When Nb2Re2S5Te3 (P3m1) (+2% biaxial strain in the (0001) plane, other dimensions held) is calculated with DFT-LDA, the density of states within about 0.4 eV of the Fermi level is 0.749 states/eV per atom.

We ran SevenNet-0 (machine-learned potential) on cubic Y₃Tl (Pm-3m) (-0.75% equibiaxial strain in (111)) and found that its volume is 29.0 Å³ per atom.

We ran HSE06+D3 on triclinic C₁₀H₁₀O₄Se₂ (P-1) and found that its computed band gap is 3.83 eV.

When HfZrW4 (F-43m) is calculated with HSE06 hybrid DFT, the density of states within about 0.2 eV of the Fermi level is 0.316 states/eV per atom.

When monoclinic Ti₂WAl₂ (C2/m) (-2.4% equibiaxial strain in (001)) is calculated with r2SCAN meta-GGA, the density of states within about 0.2 eV of the Fermi level is 0.593 states/eV per atom, the energy relative to the unstrained cell is 18.36 meV/atom and the mean in-plane stress, positive in tension is -8.069 GPa.

We ran r2SCAN meta-GGA on tetragonal Cu₃VO₄ (I-42m) and found that its energy of formation is -1.38 eV per atom.

When KFeSe2 (C2/c) is calculated with vdW-DF-C09, the net moment is 0.00 μB per atom.

When tetragonal V₂GaS₄ (I4₁/amd) (uniaxial strain ε = -1% along [110]) is calculated with r2SCAN meta-GGA, the density of states within about 0.4 eV of the Fermi level is 0.413 states/eV per atom, the largest spin moment on one atom is 2.055 μB, the energy relative to the unstrained cell is 0.491 meV/atom and the uniaxial stress, positive in tension is -0.942 GPa.

When orthorhombic HfTi₄N₅ (Immm) (uniaxial strain ε = -0.5% along [010]) is calculated with GFN1-xTB (tight binding), the volume is 9.3 Å³ per atom.

When tetragonal K₂Sc₂Bi₂S (I4/mmm) is calculated with HSE06 hybrid DFT (remark: doubtful: it includes the strain energy of another functional's geometry), the energy of formation is -1.11 eV per atom.

When rhombohedral Sr₂AgO₂Br (R-3m) is calculated with r2SCAN meta-GGA, the volume is 23.3 Å³ per atom.

When hexagonal NTe (P-6m2) is calculated with r2SCAN+rVV10, the density of states within about 0.4 eV of the Fermi level is 0.464 states/eV per atom and the energy relative to the Cmcm structure is 671.4 meV/atom.

When Cr2NiGe (P4/mmm) is calculated with DFT-LDA, the lowest optical phonon at the zone centre (negative if imaginary) is 133.5 cm⁻¹.

When tetragonal Ga₅SiTe₄ (I4/m) is calculated with HSE06 hybrid DFT, the density of states within about 0.2 eV of the Fermi level is 0.216 states/eV per atom.

When orthorhombic NbPd₂ (Immm) is calculated with rMS-RPBEl, the density of states within about 0.2 eV of the Fermi level is 0.621 states/eV per atom and the mean Fermi velocity is 5.477 10⁵ m/s.

When rhombohedral Mg₂YAsO₆ (R3) is calculated with GGA-PBEsol, the computed band gap is 3.59 eV.

When tetragonal Hf₂Sn (I4/mcm) is calculated with PET-OMAD-S (machine-learned potential), the shear modulus (Hill average) is 58.11 GPa, the Young's modulus (Hill average) is 149.3 GPa, the elastic constant C11 is 178.8 GPa, the elastic constant C12 is 85.72 GPa, the elastic constant C13 is 68.83 GPa and the elastic constant C33 is 241.8 GPa.

When orthorhombic HfPtO₄ (Cmmm) (relaxed from Cmmm) is calculated with MS-PBEl (remark: doubtful), the hole mass (harmonic mean over directions) is 1.138 m_e.

When orthorhombic ZrTaN₂ (Pmma) is calculated with WC, the density of states within about 0.2 eV of the Fermi level is 0.406 states/eV per atom.

We ran DFT-LDA on tetragonal Cs₂TaOCl₅ (I4mm) (remark: doubtful) and found that its mean electron mass is 1.15 electron masses.

When orthorhombic Pb₃MgS₄ (Cmmm) is calculated with HSE06 hybrid DFT (remark: doubtful: two programs disagree under PBEsol), the extinction coefficient at 589 nm is 0.232.

We ran rVV10 on CH7B3O (P-1) and found that its volume is 9.4 Å³ per atom.

When trigonal Cd₃Be₅S₄Se₄ (P3m1) is calculated with r2SCAN+D4, the hole mass (harmonic mean over directions) is 0.444 m_e.

We ran r2SCAN meta-GGA on rhombohedral BaMgZn₂ (R3m) (uniaxial strain ε = -2% along [0001]) and found that its computed band gap is 0.00 eV.